Computed values

Within DFT-PBEsol, a F substitutional on O (F<sub>O</sub>) (site 2 of 2) in LiBiZr<sub>2</sub>O<sub>6</sub> (space group No. 146) (with 8.33% fluorine) (remark: doubtful) is found to have a net spin moment of the cell of 0.490 μB and a largest spin moment on one atom of 0.093 μB. Within DFT-r2SCAN, VHfTaC3 (space group I4mm) is found to have a volume of 11 Å³/atom.